First-principles data

We ran DFT-PBEsol on the neutral indium vacancy (V(In)) in InSn₂Y₂ (P4/mbm) (supercell size: 30 atoms) and found that its density of states within about 0.4 eV of the Fermi level is 0.463 states/eV per atom.

We ran HSE12 on a (010) surface slab of AsMgPSi (approximately 8 Å in thickness, {110}-oriented in the parent tetragonal frame, antimony in place of the outermost arsenic) and found that its computed smallest direct gap is 1.639 eV.

We ran DFT (r2SCAN) on Al₂In₃Ti₃ (P6̄2m) and found that its volume is 18.5 Å³ per atom.

We ran WC on chromium-site molybdenum (Mo(Cr)) in CrO₅P (Cc) (site fraction 1/4) and found that its net spin moment of the cell is 3.998 μB and its largest spin moment on one atom is 1.733 μB.

We ran hybrid DFT (HSE06) on Sc4CuTe (P21/m) and found that its density of states within about 0.4 eV of the Fermi level is 0.677 states/eV per atom.

When Ir₃W (Pm3̄m) is calculated with SOGGA, the density of states within about 0.2 eV of the Fermi level is 0.676 states/eV per atom and the mean Fermi velocity is 4.698 10⁵ m/s.

When AlC₂TiW₂ (P6₃/mmc) is calculated with DFT (r2SCAN), the lattice constant a is 2.982 Å and the lattice constant c is 18.86 Å.

We ran BEEF-vdW on F substituting for O (site 2 of 4) in CaMnGe2O7 (C2) (1 in 21) and found that its net spin moment of the cell is 9.998 μB and its largest spin moment on one atom is 3.604 μB.

We ran DFT (r2SCAN) on the neutral antimony vacancy (V(Sb)) (site 1 of 3) in In₇P₄Sb₃ (P1) (supercell size: 28 atoms) and found that its mean outward shift of the defect site's first shell of neighbours is -0.303 Å and its largest shift of a host atom is 0.854 Å.

We ran DFT-PBEsol on the BiMg₃Y₄ (112̄0) surface (R3̄m) (8.0 Å thick layer) and found that its surface energy is 0.95 J/m².

When the NbNiTa (110) surface (Fmmm) (8.4 Å thick layer) is calculated with HSE12s (remark: doubtful: it includes the strain energy of another functional's geometry), the surface energy is 2.74 J/m².

When Al₃Mg₂Rh (R3̄m) is calculated with DFT-PBEsol, the bulk modulus is 97 GPa.

When the Au₄Pd₃Y (100) surface (Immm) (4.0 Å thick layer) is calculated with hybrid DFT (HSE06) (remark: doubtful: it includes the strain energy of another functional's geometry), the surface energy is 1.27 J/m².

When the N₃RhSr₃ (0001) surface (P6₃/m) (10.5 Å thick layer) is calculated with hybrid DFT (HSE06), the ionization potential is 2.99 eV.

We ran DFT (r2SCAN) on tin-site germanium (Ge(Sn)) in In₃Sn (P4/mmm) (site fraction 1/8) and found that its density of states within about 0.4 eV of the Fermi level is 0.459 states/eV per atom.

We ran DFT (r2SCAN) on Cs2Fe2I5Br (Cm) (remark: doubtful) and found that its mean electron effective mass is 8.81 electron masses.

We ran DFT (r2SCAN) on AgAuCu₄Sn₂ (Amm2) and found that its density of states within about 0.4 eV of the Fermi level is 0.253 states/eV per atom.

We ran DFT-PBEsol on a neutral aluminum antisite on the ruthenium site (Al(Ru)) (8-fold site) in Al₄PtRu₃ (R3̄m) (32-site supercell, all Δμ = 0 relative to the elemental phases) and found that its formation energy is 0.70 eV.

We ran DFT-PBEsol on carbon-site phosphorus (P(C)) (site 1 of 7) in C₇Hf₃NbTa₃ (I4mm) (x_P = 14.3%) and found that its density of states within about 0.4 eV of the Fermi level is 0.293 states/eV per atom.

When the Ag₂GeS₄Sr (001) surface (I222) (3.8 Å thick layer) is calculated with DFT-PBEsol, the computed smallest direct gap is 1.965 eV.

When the Co₂NiPt₆ (010) surface (Fmmm) (5.6 Å thick layer) is calculated with BEEF-vdW (remark: doubtful: it includes the strain energy of another functional's geometry), the surface energy is 1.55 J/m².

When the neutral tellurium vacancy (V(Te)) (site 1 of 5) in ordered Mg₀.₈Cd₀.₂Te (R3m) (supercell size: 30 atoms) is calculated with DFT (LDA), the computed widest gap near the Fermi level is 1.259 eV and the computed gap between filled and empty levels is 1.259 eV.

We ran DFT-PBEsol on BiCoLa₄Sn (P2₁/m) (remark: doubtful: it relaxed to a cell whose proportions differ from the given one's by over 8%) and found that its density of states within about 0.4 eV of the Fermi level is 0.692 states/eV per atom.

When VTeI (P21/m) is calculated with PBEsol+SOC, the net magnetic moment is 0.67 μB per atom.

When the neutral tellurium vacancy (V(Te)) in CdHgSTe (R3m) (28-site supercell, all Δμ = 0 relative to the elemental phases) is calculated with DFT-PBEsol, the formation energy is 1.48 eV.

When Al₃V₂ (C2/m) is calculated with DFT (r2SCAN), the lattice constant a is 9.146 Å, the lattice constant b is 3.379 Å and the lattice constant c is 6.425 Å.

When FLaO₄Te (C2/m) is calculated with DFT (r2SCAN) (remark: doubtful), the hole mass (harmonic mean over directions) is 4.838 m_e.

We ran hybrid DFT (HSE06) on the neutral magnesium vacancy (V(Mg)) in AlAu₄Mg₂Sr (R3̄m) (32-site supercell, all Δμ = 0 relative to the elemental phases) (remark: doubtful: it includes the strain energy of another functional's geometry) and found that its formation energy is 1.29 eV.

We ran hybrid DFT (HSE06) on tantalum-site lanthanum (La(Ta)) (6-fold site) in AlC₃Ta₄ MAX phase (x_La = 12.5%) and found that its density of states within about 0.4 eV of the Fermi level is 0.208 states/eV per atom.

When the neutral palladium vacancy (V(Pd)) in CaPdRhY (F4̄3m) (32-site supercell, all Δμ = 0 relative to the elemental phases) is calculated with PET-OMat-S (machine-learned potential), the formation energy is 1.35 eV.

When AlFe₃GaRe₃ (Fmmm) is calculated with DFT (r2SCAN), the density is 12.66 g/cm³, the mean distance to the nearest neighbour is 2.587 Å, the lattice constant a is 6.265 Å, the lattice constant b is 8.257 Å, the lattice constant c is 16.70 Å and the mean distance from Ga to its 14 nearest neighbours is 2.773 Å.

We ran BEEF-vdW on the Ni₃Pt (101̄0) surface (R3̄m) (5.3 Å thick layer) (remark: doubtful: it includes the strain energy of another functional's geometry) and found that its surface energy is 1.90 J/m².